Simulation summary

According to r2SCAN meta-GGA, Al1 Li6 Si2 (No. 187) has a density of 1.54 g/cm³, an energy above competing phases of 69 meV/atom, a cohesive energy of 2.69 eV/atom and a states at Fermi level of 0.27 per eV per atom.